{"formula": "TiSi4C5", "sg": "Imm2", "case": "B(C) center (next to 4 Si), substituted fraction x = 1/25", "xc": "HSE06", "theoretical widest gap near the Fermi level [eV]": 1.243, "theoretical gap between filled and empty levels [eV]": 0.000}